Calculated properties

With r²SCAN, we obtain for a (101̄0) surface slab of CrFe₂ (film thickness ~10 Å, {211}-oriented with respect to the parent cubic axes, Mn in place of the outermost Fe) (remark: doubtful) a density of states within about 0.2 eV of the Fermi level of 0.728 states/eV per atom, a spin polarisation near the Fermi level of 14.93 % and a largest spin moment on one atom of 3.217 μB.
Calculations on a sheet of 2H-NbSe2 (space group P63/mmc) (3 layers) with DFT-LDA yield a density of states within about 0.2 eV of the Fermi level of 0.870 states/eV per atom.
Calculations on MoReSe₄ (space group Cm, no. 8) with optB88-vdW yield a density of states within about 0.2 eV of the Fermi level of 0.416 states/eV per atom.
Calculations on a hexagonal close-packed Sr(101̄0) slab (14.5-Å-thick slab) with LDA (VWN) yield a density of states within about 0.2 eV of the Fermi level of 1.343 states/eV per atom.
Calculations on a two-dimensional structure of VS₂ (space group P3̄m1, no. 164) (1L) with DFT-LDA yield a density of states within about 0.2 eV of the Fermi level of 0.792 states/eV per atom.
Calculations on a RuIr(112̄0) slab (space group R3̄m, no. 166) (9.5-Å-thick slab) with revPBE yield a density of states within about 0.2 eV of the Fermi level of 1.293 states/eV per atom.
With GGA-PBE, we obtain for MoNiSi (space group F-43m) a density of states within about 0.2 eV of the Fermi level of 0.912 states/eV per atom, a mean Fermi velocity of 1.978 10⁵ m/s, a spin polarisation near the Fermi level of 25.20 % and a largest spin moment on one atom of 1.112 μB.
Calculations on a CoAl₇(010) slab (space group C2/m, no. 12) (5.7-Å-thick slab) with GGA-PBEsol (remark: doubtful) yield a density of states within about 0.2 eV of the Fermi level of 0.491 states/eV per atom.
With r²SCAN, we obtain for ordered TaW₀.₅Mo₀.₅N₂ (space group Cm, no. 8) a density of states within about 0.2 eV of the Fermi level of 0.653 states/eV per atom.
Calculations on a CoPd₂Ni₂(110) slab (space group I4mm, no. 107) (7.4-Å-thick slab) with GGA-PBEsol yield a density of states within about 0.2 eV of the Fermi level of 1.453 states/eV per atom, a spin polarisation near the Fermi level of -78.32 % and a largest spin moment on one atom of 2.028 μB.
Calculations on a CsCl-type CoFe(110) slab (8.0-Å-thick slab) with GGA-PBEsol yield a density of states within about 0.2 eV of the Fermi level of 0.665 states/eV per atom, a spin polarisation near the Fermi level of -58.78 % and a largest spin moment on one atom of 2.839 μB.
With DFT-LDA, we obtain for the (11-20) surface of AuCuSnBi (space group P3m1) (6.5 Å film) a density of states within about 0.2 eV of the Fermi level of 0.527 states/eV per atom.
With PBEsol+D4, we obtain for an ordered Zn₀.₅Cd₀.₅O(110) slab (space group P4/mmm, no. 123) (4.6-Å-thick slab) (remark: doubtful) a density of states within about 0.2 eV of the Fermi level of 0.053 states/eV per atom.
With vdW-DF-C09, we obtain for a (0001) film of Ag (about 14 Å thick, with In for the outermost Ag) a density of states within about 0.2 eV of the Fermi level of 0.322 states/eV per atom.
With PW91, we obtain for a C49 TiSi₂(001) slab (8.9-Å-thick slab) a density of states within about 0.2 eV of the Fermi level of 0.348 states/eV per atom.
With GGA-PBEsol, we obtain for an ordered Hf₀.₅Zr₀.₅TiN(100) slab (space group Cmmm, no. 65) (3.5-Å-thick slab) a density of states within about 0.2 eV of the Fermi level of 0.764 states/eV per atom.
With GGA-PBEsol, we obtain for a TaSiC₂(112̄0) slab (space group P6₃mc, no. 186) (4.8-Å-thick slab) a density of states within about 0.2 eV of the Fermi level of 0.305 states/eV per atom.
With GGA-PBEsol, we obtain for a Heusler ZrCu₂Al(110) slab (4.4-Å-thick slab) a density of states within about 0.2 eV of the Fermi level of 0.776 states/eV per atom.
With GGA-PBE, we obtain for a WTi₃C₄(112̄0) slab (space group R3̄m, no. 166) (7.7-Å-thick slab) a density of states within about 0.2 eV of the Fermi level of 0.368 states/eV per atom.
Calculations on a TiTaSiGe(010) slab (space group Cm, no. 8) (7.1-Å-thick slab) with optB86b-vdW yield a density of states within about 0.2 eV of the Fermi level of 0.804 states/eV per atom.
Calculations on a Cu₂Al₃(101̄0) slab (space group P3̄m1, no. 164) (10.8-Å-thick slab) with PBE+D3(BJ) (remark: doubtful: the k-mesh, or the interpolation on it, may be too coarse) yield a density of states within about 0.2 eV of the Fermi level of 0.377 states/eV per atom.
With GGA-PBEsol, we obtain for InAl6 (space group C2/m) a density of states within about 0.2 eV of the Fermi level of 0.397 states/eV per atom.
With GGA-PBE, we obtain for a (001) surface slab of VO₂ (approx. thickness 7 Å, Ti instead of the outermost V) a density of states within about 0.2 eV of the Fermi level of 0.383 states/eV per atom, a spin polarisation near the Fermi level of 83.02 % and a largest spin moment on one atom of 0.948 μB.
With r²SCAN+D3(BJ), we obtain for a Ca₂CuO₃(001) slab (space group Immm, no. 71) (6.0-Å-thick slab) (remark: doubtful) a density of states within about 0.2 eV of the Fermi level of 0.107 states/eV per atom.
With GGA-PBEsol, we obtain for NbSSe (space group P-3m1) a density of states within about 0.2 eV of the Fermi level of 0.881 states/eV per atom.
Calculations on a two-dimensional structure of ordered Hf₀.₅Ti₀.₅SSe (space group Pm, no. 6) (number of layers: 2) with DFT-LDA (remark: doubtful) yield a density of states within about 0.2 eV of the Fermi level of 0.128 states/eV per atom.
Calculations on the (010) surface of Mo2AsP (space group Pmc21) (12.8 Å film) with GGA-PBE yield a density of states within about 0.2 eV of the Fermi level of 0.621 states/eV per atom.
With GGA-PBE, we obtain for a (0001) film of Ti (about 9 Å thick, with Ta for the outermost Ti) a density of states within about 0.2 eV of the Fermi level of 1.795 states/eV per atom.
Calculations on a two-dimensional structure of CuSnO₂ (space group P4mm, no. 99) (1L) with r²SCAN yield a density of states within about 0.2 eV of the Fermi level of 0.224 states/eV per atom.
Calculations on a PdNi(112̄0) slab (space group R3̄m, no. 166) (8.1-Å-thick slab) with DFT-LDA yield a density of states within about 0.2 eV of the Fermi level of 1.880 states/eV per atom, a spin polarisation near the Fermi level of -70.73 % and a largest spin moment on one atom of 0.901 μB.
With PW91, we obtain for TiAs (space group P6₃/mmc, no. 194) a density of states within about 0.2 eV of the Fermi level of 0.482 states/eV per atom.
With PW91, we obtain for a fcc Cu(111) slab (12.6-Å-thick slab) a density of states within about 0.2 eV of the Fermi level of 0.322 states/eV per atom.